DFT results

Crystal	Space group	Case	Functional	Remark	Hf-177 isotropic HFCC [MHz]	Dipolar ¹⁷⁷Hf hyperfine coupling constant T (A∥ = a$_{iso}$ + 2T) [MHz]
monoclinic HfO2	P21/c	N on O's site next to interstitial Cu, charge -1, spin 1/2, on the O site with 4 Hf at a mean 2.20 Å, about C1 symmetry, nucleus: Hf with 7 O at 2.09 to 2.24 Å and 1 Cu at 2.72 Å, 2.72 Å from the atom with the most spin	DD-PBE0 on HSE06 geometries	hardly checked against measurements for such a metal; this charge is never the stable one; the orbital term is left out, and may be large; the isotropic part lacks core polarization	-3.01	3.83